fluorinated rutile GeO2(110), with 5.6 terminal F and 5.6 bridging F per nm², recoil ejection of GeF from the surface, outward-normal kick to the whole GeF group incl. shared ligands, 4 Ge-O, 1 Ge-F and 1 F-Ge bonds to the surface, Ge 1.96 Å below the highest atom, 1.07 nm² cell, 0 K; HSE06 on r²SCAN geometries (remark: not checked against measurements); ΔE for removal of neutral GeF to infinity (all atoms frozen) 13.38 eV
(100) face of silicon, 2×1 reconstructed and covered with one hydrogen per dimer atom, after gaining 3.4 HF units per square nanometer, recoil ejection of H from the surface, H atom 1.92 Å below the topmost atom, with 1 H-Si bond to the surface, recoil along the outward surface normal, 1.18 nm² cell, 0 K; HSE06 on r²SCAN geometries (remark: the same calculation in r2SCAN missed its lab check on differences between elements' cohesive energies); unrelaxed binding energy of H (cost of removal as a neutral atom, all atoms fixed) 3.49 eV